{"formula": "Zr2Sn", "sg": "I4/mmm", "xc": "PBEsol", "volume [Å3/atom]": 21.8}
{"formula": "In2Al3As4Bi", "sg": "I-4m2", "xc": "r2SCAN", "volume [Å3/atom]": 26.7}
{"formula": "tetragonal Pr2S2Te", "sg": "I4/mmm, #139", "xc": "PBEsol", "volume [Å3/atom]": 26.7}
{"formula": "monoclinic ordered Zr0.5Ti0.5Se0.25S1.75", "sg": "Cm, #8", "xc": "r2SCAN+D3(BJ)", "volume [Å3/atom]": 21.3}
{"formula": "rhombohedral NiF3", "sg": "R-3, #148", "xc": "MACE-MPA-0+D3(BJ) (machine-learned potential)", "volume [Å3/atom]": 11.8}
{"formula": "Hf2Te3Se5", "sg": "Pm", "xc": "r2SCAN", "volume [Å3/atom]": 27.8}
{"formula": "Cd2Hg2Te3S", "sg": "P1", "xc": "PBEsol", "volume [Å3/atom]": 31.9}
{"formula": "cubic BaSrUNiO6", "sg": "F-43m, #216", "xc": "HISS", "volume [Å3/atom]": 13.9}